Simulation summary

Ta3PdSi4 (Pm); MACE-MPA-0 (machine-learned potential) (remark: doubtful: it relaxed to a cell whose proportions differ from the given one's by over 8%); shear modulus (Hill average) 47.62 GPa; Young's modulus (Hill average) 132.2 GPa
ZnSe (P6₃/mmc); r2SCAN+rVV10 (remark: doubtful: it includes the strain energy of another functional's geometry); energy relative to the zinc blende structure 304.2 meV/atom
InAlN2 (P3m1); PBEsol (remark: doubtful: it includes the strain energy of another functional's geometry); energy of formation -0.65 eV per atom
alpha-KHF₂, +0.75% uniaxial strain parallel to [100]; HSE06@PBE; calculated smallest direct gap 9.102 eV